First-principles data

| crystal | space group | functional | remark | RPBE transition-state energy for O2 dissociation [eV] |
|---|---|---|---|---|
| MgAg6Zn6(13-41) | R-3 | RPBE | on (13−41), next to Zn, at a higher saddle than the lowest, with the bond at 1.52 Å | -0.735 |
| YRhIn5(112) | P4/mmm | RPBE | on (112), next to In and Y, at a higher saddle than the lowest, with the bond at 1.69 Å | -2.46 |